Computed values

diffusion of the Mo self-interstitial along the (211) twin boundary in C11b MoSi2 by r²SCAN (remark: not checked against measurements; the defect's lowest form includes an antisite, and might come apart) => segregation energy from the same defect in bulk MoSi2 (negative if bound) -5.20 eV